DFT results

free-standing 1T-HfS2 monolayer with one Hf atom replaced by vanadium / hybrid DFT (HSE06) (remark: such sites, shapes and spins missed their lab check) / distance from the V atom to its nearest neighbour, S (charge 0): 2.38 Å / Bader charge of the V atom (charge 0): 1.74 e / net spin moment (charge -1): 2 μB / distance from the V atom to its nearest neighbour, S (charge -1): 2.49 Å / Bader charge of the V atom (charge -1): 1.60 e / net spin moment (charge -2): 3 μB